DFT results

Experiment gives Si3N4 (amorphous) an electron affinity of 2.1 eV. We ran optB88-vdW on a (0001)-oriented beta-Si3N4 surface (5.8 Å thick) and found that its electron affinity (EA) is 4.14 eV.

When a (11-20)-oriented ZnMgTe2 surface (P3m1) (6.6 Å thick) is calculated with DFT-PBEsol, the electron affinity (EA) is 3.41 eV.

When a sheet of Hf2ZrS6 is calculated with DFT-PBE, the electron affinity (EA) is 5.17 eV.

We ran DFT (LDA) on a 2D sheet of SnGeSe2 (Pmc2_1) (N = 3 layers) (remark: doubtful) and found that its electron affinity (EA) is 3.65 eV.

In the lab, CdTe (F-43m) shows an electron affinity of 4.28 eV (p-type). When a (110)-oriented cubic CdTe surface (F-43m) (18.4 Å thick) is calculated with DFT-PBEsol, the electron affinity (EA) is 4.14 eV.

When the (11-20) surface of MgZnO2 (P3m1) (8.2 Å film) is calculated with DFT (LDA), the electron affinity (EA) is 4.09 eV.

We ran r2SCAN+rVV10 on a 2D sheet of rhombohedral BiI3 (N = 3 layers) and found that its electron affinity (EA) is 3.91 eV.

We ran HSE06@PBE on a (11-20)-oriented Al2CS surface (R3m) (3.5 Å thick) and found that its electron affinity (EA) is 2.74 eV.

We ran HSE03 on a (10-10)-oriented Pb3S2Se surface (P-3m1) (3.7 Å thick) and found that its electron affinity (EA) is 3.42 eV.

We ran DFT (LDA) on a (100)-cut slab of ZrO2 (roughly 8 angstroms thick) and found that its electron affinity (EA) is 4.14 eV.

Measurements on GaSe (phase not stated) find an electron affinity of 3.35 eV. We ran DFT-PBE on the (11-20) surface of GaSe (P63/mmc) (7.7 Å film) (remark: doubtful: the cells may differ in a second way, such as a distortion that only some of them made, so their differences needn't come from the stated change) and found that its electron affinity (EA) is 4.31 eV.

We ran DFT-PBEsol on a (010)-oriented LiBO2 surface (P2_1/c) (6.6 Å thick) and found that its electron affinity (EA) is 1.11 eV.

We ran PBE+D3(BJ) on a 2D sheet of InSe and found that its electron affinity (EA) is 3.79 eV.

We ran DFT-PBEsol on the (10-10) surface of InGa2P3 (P63mc) (6.8 Å film) and found that its electron affinity (EA) is 4.01 eV.

When a sheet of Sb3GaS4Te2 is calculated with r2SCAN+D3(BJ) (remark: doubtful), the electron affinity (EA) is 4.31 eV.

When a (001)-oriented scheelite NbLaO4 surface (11.5 Å thick) is calculated with PBE0@PBE, the electron affinity (EA) is 1.77 eV.